Computed values

r2SCAN meta-GGA run on GeLi2S2Se in Cmc21 finished: mean Bader basin volume (Li) = 3.8 Å³, mean Bader basin volume (Ge) = 14.2 Å³, mean Bader basin volume (Se) = 34.9 Å³, mean Bader basin volume (S) = 36.3 Å³
r2SCAN meta-GGA run on Li2P4Sr3Zn2 in P-3m1 finished: mean Bader basin volume (Li) = 3.6 Å³, mean Bader basin volume (Sr) = 19.3 Å³, mean Bader basin volume (Zn) = 15.3 Å³, mean Bader basin volume (P) = 34.8 Å³
r2SCAN+rVV10 run on C12H4B2Br2Cl4 in C2/c finished: mean Bader basin volume (C) = 10.5 Å³, mean Bader basin volume (H) = 6.3 Å³, mean Bader basin volume (B) = 3.3 Å³, mean Bader basin volume (Br) = 37.4 Å³, mean Bader basin volume (Cl) = 28.7 Å³
r2SCAN meta-GGA run on Y5Ru2Ga in I4/mcm finished: mean Bader basin volume (Y) = 18.7 Å³, mean Bader basin volume (Ru) = 31.4 Å³, mean Bader basin volume (Ga) = 38.7 Å³
r2SCAN meta-GGA run on AlLaPt in Pnma finished: mean Bader basin volume (La) = 21.6 Å³, mean Bader basin volume (Pt) = 32.5 Å³, mean Bader basin volume (Al) = 11.2 Å³
r2SCAN meta-GGA run on AlRuZr in Cmcm finished: mean Bader basin volume (Zr) = 14.5 Å³, mean Bader basin volume (Ru) = 27.4 Å³, mean Bader basin volume (Al) = 9.5 Å³
r2SCAN+U run on O3TmV in Pnma finished: mean Bader basin volume (Tm) = 11.8 Å³, mean Bader basin volume (V) = 7.6 Å³, mean Bader basin volume (O) = 11.7 Å³
r2SCAN+rVV10 run on At4SnSr4 in C2/m finished: mean Bader basin volume (Sr) = 22.3 Å³, mean Bader basin volume (Sn) = 61.6 Å³, mean Bader basin volume (At) = 60.7 Å³